DFT results

formula & case & method & remark & thermochemical threshold energy at 0 K [eV] \\
\hline
gas-phase dissociative ionization e⁻ + Bi(vinyl)3 → Bi(vinyl)2⁺ + C2H3 + 2 e⁻ & - & PBE0-D3(BJ)//ωB97X-D3(BJ) & not checked against measurements & 9.30 \\
dissociative electron capture by gaseous SbClBr to give SbCl + Br⁻ & - & ωB97M-V//ωB97X-D3(BJ) & not checked against measurements & -0.62 \\
gas-phase dissociative electron attachment e⁻ + Ir(EtCp) → Ir + EtCp⁻ & - & CCSD(T)//ωB97X-D3(BJ) & not checked against measurements; some of this molecule's thresholds have a large triples correction; includes a large, rough spin-orbit shift & 1.37 \\
the gas-phase dissociative ionization e⁻ + GaH2F → GaHF⁺ + H + 2 e⁻ & - & CCSD(T)//ωB97X-D3(BJ) & not checked against measurements & 11.30 \\
the gas-phase dissociative electron attachment e⁻ + CH2ClBr → CH2Cl + Br⁻ & - & CCSD(T)//ωB97X-D3(BJ) & not checked against measurements & -0.57 \\
the gas-phase dissociative electron attachment e⁻ + ZnFI → ZnF + I⁻ & - & CCSD(T)//ωB97X-D3(BJ) & not checked against measurements & 0.33 \\
gas-phase dissociative ionization e⁻ + InMe(SH) → In(SH)⁺ + CH3 + 2 e⁻ & - & PBE0-D3(BJ)//ωB97X-D3(BJ) & not checked against measurements & 9.31 \\
gas-phase dissociative electron attachment e⁻ + CuCl(CNMe) → CuCl⁻ + CNMe & CNMe: methyl isocyanide & CCSD(T)//ωB97X-D3(BJ) & not checked against measurements & 1.11 \\
gas-phase dissociative ionization e⁻ + Hf(OMe)4(NHMe2) → Hf(OMe)3(NHMe2) + OCH3⁺ (rearranged) + 2 e⁻ & - & B2GP-PLYP-D3(BJ)//ωB97X-D3(BJ) & not checked against measurements & 12.40 \\
the gas-phase dissociative ionization e⁻ + ZrCl3(OSiMe3) → ZrCl3⁺ + OSiMe3 + 2 e⁻ & - & PBE0-D3(BJ)//ωB97X-D3(BJ) & not checked against measurements & 13.47 \\
dissociative ionization of gaseous Ni(CO)₂(PF₃) to Ni(CO)(PF₃)⁺ + CO + 2e⁻ by electron impact & - & ωB97M-V//ωB97X-D3(BJ) & not checked against measurements; far from the other functionals; the double hybrid and the other functionals disagree & 8.60 \\
the gas-phase dissociative electron attachment e⁻ + GeF2(OH)2 → GeF2(OH)⁻ + OH & - & r²SCAN-D4//ωB97X-D3(BJ) & not checked against measurements & 1.06 \\
gas-phase negative ion formation via e⁻ + C₂HCl₃ → CCl₂CCl⁻ + H & parent molecule: trichloroethylene & PBE0-D3(BJ)//ωB97X-D3(BJ) & not checked against measurements & 2.12 \\
gas-phase dissociative ionization e⁻ + SnHMe3 → SnHMe2 + CH3⁺ + 2 e⁻ & - & ωB97M-V//ωB97X-D3(BJ) & not checked against measurements & 12.70 \\
F⁻ + CF₃CH₂CHF⁺ ion-pair channel of gas-phase CF₃CH₂CHF₂ under electron impact & parent molecule: 1,1,1,3,3-pentafluoropropane & CCSD(T)//ωB97X-D3(BJ) & not checked against measurements & 10.27 \\
dissociative electron attachment to gas-phase W(CO)₃ producing W(CO)₂⁻ and CO & - & PBE0-D3(BJ)//ωB97X-D3(BJ) & not checked against measurements & 1.38 \\
the gas-phase dissociative ionization e⁻ + CH2NH2 → CH2=NH + H⁺ + 2 e⁻ & parent molecule: aminomethyl radical & CCSD(T)//ωB97X-D3(BJ) & not checked against measurements & 15.14 \\
the gas-phase dissociative ionization e⁻ + RuCl2(CO) → RuCl2⁺ + CO + 2 e⁻ & - & ωB97M-V//ωB97X-D3(BJ) & not checked against measurements & 10.91 \\
gas-phase negative ion formation via e⁻ + C₂H → CH⁻ + C & parent molecule: ethynyl radical & B2GP-PLYP-D3(BJ)//ωB97X-D3(BJ) & not checked against measurements & 6.30 \\
gas-phase dissociative ionization e⁻ + MoCl2(PMe3)2 → MoCl(PMe3)2⁺ + Cl + 2 e⁻ & - & ωB97M-V//ωB97X-D3(BJ) & not checked against measurements; a ground state's spin is unsure & 9.84 \\
the gas-phase dissociative electron attachment e⁻ + MgH(vinyl) → Mg(vinyl)⁻ + H & - & ωB97M-V//ωB97X-D3(BJ) & not checked against measurements & 2.06 \\
the gas-phase dissociative electron attachment e⁻ + Zn(SMe)2 → Zn(SMe) + SMe⁻ & - & B2GP-PLYP-D3(BJ)//ωB97X-D3(BJ) & not checked against measurements & 1.52 \\
gas-phase dissociative electron attachment e⁻ + SiCl(NMe2)2 → SiCl(NMe2)⁻ + NMe2 & - & B2GP-PLYP-D3(BJ)//ωB97X-D3(BJ) & not checked against measurements & 1.78 \\
gas-phase dissociative electron attachment e⁻ + PhNO2 → Ph + NO2⁻ & parent molecule: nitrobenzene & PBE0-D3(BJ)//ωB97X-D3(BJ) & not checked against measurements & 1.01 \\